crystal, space group, system, theory, result
Ca7Bi3O2, I4/mmm, +1.6% biaxial strain in the (001) plane, r²SCAN+D3(BJ), electronic density of states near the Fermi level (within about 0.4 eV) 0.416 states/eV per atom; total energy per atom referenced to zero strain 2.882 meV per atom; mean biaxial stress (tension positive) 1.114 GPa
TaNb2Mo2W6, Cm, "-3% biaxial strain in the (100) plane, other dimensions held", HSE03, electronic density of states near the Fermi level (within about 0.4 eV) 0.363 states/eV per atom
Fe12Al3Ga, Imm2, spins ferromagnetic, DFT-PBEsol, electronic density of states near the Fermi level (within about 0.4 eV) 0.878 states/eV per atom; spin polarization near the Fermi level -10.57 %; largest atomic spin magnetic moment 2.149 Bohr magnetons
Al2AsGa2N2P, "Amm2, No. 38", "Amm2-ordered, unlike-pair fraction 50%", DFT-HSE06, electronic density of states near the Fermi level (within about 0.4 eV) 0.050 states/eV per atom
Co2InSr2, "Immm, No. 71", FM state, DFT-HSE06, electronic density of states near the Fermi level (within about 0.4 eV) 0.398 states/eV per atom; spin polarization near the Fermi level -4.93 %; largest atomic spin magnetic moment 2.143 Bohr magnetons
W5Si3, I4/mcm, at 3 GPa, DFT-HSE06, electronic density of states near the Fermi level (within about 0.4 eV) 0.429 states/eV per atom
Pb3TaZr2O9, P-3m1, -, MVS, electronic density of states near the Fermi level (within about 0.4 eV) 0.306 states/eV per atom
FeIrMoPb, "R3m, No. 160", with the lattice vectors of MoFeIrGe, DFT-PBEsol, electronic density of states near the Fermi level (within about 0.4 eV) 1.046 states/eV per atom; largest atomic spin magnetic moment 2.072 Bohr magnetons
BiGaS2, "C2/c, No. 15", -, DFT-HSE06, electronic density of states near the Fermi level (within about 0.4 eV) 0.085 states/eV per atom
In3O2Y6, "I4/mmm, No. 139", +2.4% (001) biaxial strain, WC, electronic density of states near the Fermi level (within about 0.4 eV) 0.527 states/eV per atom
SrCaPdNiAs4, P1, "+1% uniaxial strain along [100], other dimensions held", DFT-r2SCAN, electronic density of states near the Fermi level (within about 0.4 eV) 0.371 states/eV per atom; total energy per atom referenced to zero strain 0.558 meV per atom; uniaxial stress σ (positive in tension) 0.996 GPa
Al6Mo2NbPt2, "Cm, No. 8", -, DFT-r2SCAN, electronic density of states near the Fermi level (within about 0.4 eV) 0.607 states/eV per atom